Calculated properties

monoclinic BaInZn (space group C2/m), (010) slab, 10.0 Å slab / TM / WF 3.06 eV
monoclinic HfS₂SnTe₂ (space group P2/m), sheet, thickness 1 layer / LDA+SOC (remark: doubtful) / WF 5.61 eV